Computed values

r²SCAN with semicore states gives an In atom (bonded to 6 O at 2.08 to 2.35 Å) in amorphous InGaZnO4 (cooled at 270 K/ps) (defect-free, quenched sample 2) (remark: such values missed their lab check, which had only other elements; a learned potential made the glass) a ¹¹⁵In quadrupolar coupling constant C_Q of 121 MHz.